compound; symmetry; system; method; remark; result
TiP-type HfAs; P6_3/mmc, #194; DFT-r2SCAN optimised crystal structure; PBEsol + Boltzmann transport with a constant relaxation time; the same calculation in r2SCAN missed its lab check on Hall coefficients for a constant mean free path; "ordinary weak-field Hall coefficient at 295 K (negative if electron-like) (field along a) -20.9 ×10⁻¹⁰ m³/C; ordinary weak-field Hall coefficient at 295 K (negative if electron-like) (field along c) -10.5 ×10⁻¹⁰ m³/C; ordinary weak-field Hall coefficient at 295 K (negative if electron-like) (averaged over directions) -17.4 ×10⁻¹⁰ m³/C"
4-layer WSe2 slab with the stacking sequence AbA/BaB/AcA/CaC; -; site letters run upward through the stack, cations lowercase and anions uppercase; DFT (LDA); not checked against measurements; "spacing between the facing atomic planes of layers 1 and 2 (from the bottom) 3.067 Å; spacing between the facing atomic planes of layers 2 and 3 (from the bottom) 3.091 Å; spacing between the facing atomic planes of layers 3 and 4 (from the bottom) 3.066 Å"
amorphous ternary oxide containing gallium and zinc in a mole ratio of 1 to 2; -; "H atom (neighbours Zn at 1.61 Å (which has 3 O), Zn at 1.68 Å (3 O); nearest O at 2.61 and 2.89 Å) at an O vacancy holding one H (charge 0; as H on metal; the missing O was bonded to 1 Ga and 3 Zn; nearest metals Ga at 2.0 Å, Zn at 2.0 Å, Zn at 2.3 Å, Zn at 2.6 Å and Ga at 3.5 Å)"; DFT (r2SCAN); "not checked against measurements; a learned potential made the glass; this form is never the stable one in HSE06"; "isotropic ¹H hyperfine coupling 26.3 MHz; principal ¹H hyperfine value (smallest in size) 20.5 MHz; principal ¹H hyperfine value (middle in size) 21.4 MHz; principal ¹H hyperfine value (largest in size) 37.0 MHz"
two-atom system of uncharged Cr and Sr in free space; -; lowest unrestricted SCF solution located; scalar-relativistic Hartree-Fock; unlike r2SCAN's; "net number of unpaired spins (1.8 Å apart) 6; net number of unpaired spins (2 Å apart) 6; net number of unpaired spins (2.2 Å apart) 6"
HNEtMe adsorbed on amorphous SiO2 with 4.1 OH per nm²; -; non-dissociative adsorption, θ = 0.69 nm⁻²; r2SCAN+rVV10; "one small patch, and a learned potential made the glass; the surface is metastable, as it has a lower form; at best metastable, as a reacted form is lower in r2SCAN+rVV10"; "net Bader charge on the adsorbate 0.13 e; vacuum level shift on adsorption -0.33 eV"
corundum (Al2O3); -; defect pair of a Ge dopant on an Al site and an Al monovacancy, charge +1, spin 3/2, about C3 symmetry, nucleus: Ge with 6 O at 1.86 to 1.94 Å, part of the defect, 3.82 Å from the atom with the most spin; r2SCAN on HSE06 geometries; "a state with opposed spins is lower; the ground state is unsure"; "quadrupole coupling eQVzz/h of ⁷³Ge -5.62 MHz; net spin on the atom (in its Voronoi cell) -0.001 electrons"
gas-phase reaction ZrCl4 + H2S → ZrCl3(SH) + HCl; -; -; transition-state theory on ωB97M(2)//PBE0-D3(BJ); "not checked against measurements; the barrier from the reactants' complex may be much higher"; "log10 of the rate per molecule in s⁻¹ under 100 Pa of the co-reactant (200 °C) -4.3; log10 of the rate per molecule in s⁻¹ under 100 Pa of the co-reactant (300 °C) -2.9; log10 of the rate per molecule in s⁻¹ under 100 Pa of the co-reactant (400 °C) -2.0"
wz-AlN:Be,Ge with 25% Be and 25% Ge as percentages of all cation sites; -; single-domain, fully relaxed Al24Be12Ge12N48 supercell, one special quasi-random structure; DFT (r2SCAN); not checked against measurements; "piezoelectric constant e33 0.89 C/m²; piezoelectric constant e31 -0.31 C/m²; piezoelectric constant e15 -0.16 C/m²; piezoelectric constant e31,f of a clamped film -0.51 C/m²"
monoclinic HfO2; P2_1/c, #14; defect pair of a Sn dopant on a Hf site and a native O interstitial, q = +2; DFT (r2SCAN); such values missed their lab check; "initial-state O 1s binding-energy shift from the perfect crystal (one atom 1.3 Å from the defect's centre) 3.80 eV; initial-state O 1s binding-energy shift from the perfect crystal (one atom 1.5 Å from the defect's centre) 6.12 eV; initial-state O 1s binding-energy shift from the perfect crystal (one atom 1.6 Å from the defect's centre) 0.62 eV; initial-state O 1s binding-energy shift from the perfect crystal (one atom 2.1 Å from the defect's centre) 0.79 eV; initial-state O 1s binding-energy shift from the perfect crystal (one atom 2.4 Å from the defect's centre) 0.66 eV; initial-state O 1s binding-energy shift from the perfect crystal (one atom 2.9 Å from the defect's centre) 3.69 eV"
reaction acac* → CH3CCHC(CH3)O* + O* on Si-terminated CoSi2(111); -; acac: acetylacetonate; r2SCAN+rVV10//rev-vdW-DF2; not checked against measurements; reaction energy (each species adsorbed separately) -0.12 eV
wurtzite BeO; P63mc; B on Be's site, in its lowest form at each charge; hybrid DFT (HSE06); not checked against measurements; "transition level above valence band (-1/-3) 8.45 eV; pressure coefficient of the transition level's height above the valence band (-1/-3) 45 meV/GPa; pressure coefficient of the transition level's depth below the conduction band (-1/-3) 5 meV/GPa"
η-MgZn2; -; DFT-r2SCAN optimised crystal structure; DFT-PBEsol; -; "ballistic conductance per area (across the (0001) plane) 0.486 ×10¹⁵ S/m²; ballistic conductance per area (across the (10-10) plane) 0.509 ×10¹⁵ S/m²; ballistic conductance per area (across the (11-20) plane) 0.522 ×10¹⁵ S/m²; ballistic conductance per area (across the (10-11) plane) 0.519 ×10¹⁵ S/m²"
Al3Lu; Pm-3m, #221; Lu-on-Al antisite; RPBE + dilute-defect thermodynamics with r2SCAN vibrations; not checked against measurements; "log10 of the equilibrium concentration per lattice site at 400 °C (stoichiometric crystal) -12.1; log10 of the equilibrium concentration per lattice site at 400 °C (0.2 at.% excess Al) -19.1; log10 of the equilibrium concentration per lattice site at 400 °C (0.2 at.% excess Lu) -2.7"
(01-12) surface of InF3; -; reaction In* + 3 F* + 2 PMe3(g) → In vacancy + InF3(PMe3)2(g) at a top In atom (originally bonded to 6 F), cell area 1.17 nm²; r2SCAN+rVV10; not checked against measurements; overall reaction energy per atom removed 2.22 eV
gas-phase reaction SbI3 + HF → SbFI2 + HI; -; -; transition-state theory on PBE0-D3(BJ); "not checked against measurements; the barrier from the reactants' complex may be much higher"; "log10 of the rate per molecule in s⁻¹ under 100 Pa of the co-reactant (200 °C) -4.1; log10 of the rate per molecule in s⁻¹ under 100 Pa of the co-reactant (300 °C) -2.8; log10 of the rate per molecule in s⁻¹ under 100 Pa of the co-reactant (400 °C) -1.9"
gas-phase dissociative ionization e⁻ + GaMe2(NC4H8) → GaMe2 + NC4H8⁺ (rearranged) + 2 e⁻; -; ligand: pyrrolidino; r2SCAN-D4//ωB97X-D3(BJ); not checked against measurements; thermochemical threshold energy at 0 K 8.51 eV